## Hf1 S5 Se1 Sn2 in Cm, two-dimensional (2D) nanosheet, layer count 1
rev-vdW-DF2 results
EA: 5.74 eV

## Zn5SeTe4 in R3m, (11-20) surface, 8.5 Å film
r2SCAN+D3(BJ) results
EA: 3.31 eV

## antimony triselenide, two-dimensional (2D) nanosheet
r²SCAN results
EA: 4.75 eV

## chalcopyrite cadmium germanium arsenide, (110) slab, 16.8 Å thick
PBEsol results
EA: 4.43 eV

## Ruddlesden-Popper Ba2SnO4 in I4/mmm, (001) surface, 13.3 Å film
vdW-DF-cx results
EA: 1.10 eV

## magnesium tin bromide Mg₂SnBr₆ in C2/m, two-dimensional (2D) nanosheet, layer count 1
revPBE+D3(BJ) results
EA: 3.30 eV

## germanium phosphide, V_Ge (q = 0) (site 3 of 3) in a sheet, supercell size: 36 atoms
HSE06 results
remark: doubtful
EA: 4.90 eV

## Ge1 O4 Si1 in Pmn2₁, (010) slab, 17.3 Å thick
PBEsol results
EA: 5.28 eV

## 1T-SnSSe, two-dimensional (2D) nanosheet, 4L
HSEsol results
remark: doubtful: the run may have ended in a false, metastable or unconverged electronic or spin state
EA: 5.59 eV

## CuPt-ordered InGaAs₂, (112̄0) slab, 10.4 Å thick
r²SCAN results
EA: 4.02 eV

## As1 I1 Mg2 in P3m1, (112̄0) slab, 8.2 Å thick
SCAN results
EA: 3.38 eV

## ilmenite-type cobalt(II) titanate, (0001) slab, 14.0 Å thick
r²SCAN results
EA: 3.45 eV

## ZnGeN2 in P21/c, (010) surface, 6.4 Å film
PBEsol results
EA: 4.29 eV

## rock-salt CdS in Fm-3m, (001) surface, 10.8 Å film
LDA results
EA: 5.17 eV
experimental value: CdS (P63mc): electron affinity 4.5 eV (n-type)

## silicon nitride, (0001) surface slab, ≈7 Å thick, N → P substitution at the outermost N sites
PBE results
EA: 4.30 eV

## rutile germania in P4₂/mnm, (001) slab, 4.4 Å thick
PBE+D3 results
EA: 6.34 eV

## Ga5 In1 Se1 Te5, two-dimensional (2D) nanosheet
PBEsol+D3 results
remark: doubtful
EA: 3.65 eV

## Hg2 Se1 Te1 in P3m1, (112̄0) slab, 4.4 Å thick
PBEsol results
EA: 3.68 eV

## bismuth antimonide in P2/c, (001) slab, 6.4 Å thick
PBE results
EA: 3.56 eV

## ZrSnS4 in P2/m, sheet, 1 layer
rev-vdW-DF2 results
EA: 6.74 eV

## C2 Si1 Zr1 in P6₃mc, (101̄0) slab, 14.3 Å thick
PBEsol results
EA: 3.00 eV

## gallium aluminum arsenide GaAlAs₂ in P3m1, (112̄0) slab, 6.0 Å thick
PBE results
EA: 4.52 eV

## sodium zinc sulfide Na₂Zn₂S₃ in P2₁/c, (010) slab, 3.5 Å thick
HSE06@PBE results
EA: 1.92 eV

## HgS, (110) film, about 10 Å thick, with Se for the outermost S
LDA results
EA: 5.06 eV